r²SCAN+D3(BJ) gives a sheet of HfZrSe3Te [C2/m] (3 layers) (remark: doubtful: differences from other cells or methods may come from unequal k-meshes, smearings or other settings) a cleavage energy E$_{cl}$ of 0.40 J m-2.
PBEsol predicts that FeCo2Ni2 [R3m] has a bulk modulus B of 208 GPa.
HSE03 gives the (100) surface of Hf3Sb [I-4] (11.1 Å film) a N(E) within ~0.2 eV of E$_F$ of 0.500 states/eV per atom.
PBEsol+SOC predicts that a (100) thin film of NbPt (around 9 angstroms thick, outermost niobium swapped out for titanium) has a N(E) within ~0.2 eV of E$_F$ of 1.321 states/eV per atom.
EAM (force field) predicts that Ta$_3$Mo$_5$ [I4/mmm] has a bulk modulus B of 238 GPa.
r²SCAN gives a neutral Zr-on-Ge antisite in ZrNbGe2Sb2 [P4mm] (24-atom cell) an average displacement of first-nearest-neighbor atoms away from the defect site of 0.063 Å and a maximum host-atom displacement Δr$_{max}$ of 0.113 Å.
PET-MAD-S 1.6 (machine-learned potential) predicts that Fr2PdAs [Amm2] has a mean atomic volume of 36.0 Å³/atom.
r²SCAN+SOC predicts that the (001) surface of CaPtSi [P2$_1$3] (6.3 Å slab) (remark: doubtful: it includes the strain energy of another functional's geometry) has an E$_{surf}$ of 1.37 J m-2.
rVV10 gives a neutral H vacancy in CaH2O2 [P-3m1] (45-atom cell) a total magnetic moment per cell of 1 Bohr magnetons and a largest atomic spin magnetic moment of 0.809 Bohr magnetons.
PBEsol gives Nb replacing Ti (NbTi) (site 2 of 2) in Ti$_3$GaO [Cmcm] (1 of 18 replaced) an energy of substitution of 0.88 eV.
PBEsol predicts that the (100) surface of Au$_2$SnBi [Pmmn] (11.0 Å slab) has an E$_{surf}$ of 0.71 J m-2.
PBEsol gives the (11$\bar{2}$0) surface of HgSbP [P3m1] (3.8 Å slab) an average nearest-neighbour interatomic distance of 2.510 Å, a height difference between the highest and lowest nuclei in the film of 2.237 Å and a min. internuclear distance of 2.480 Å.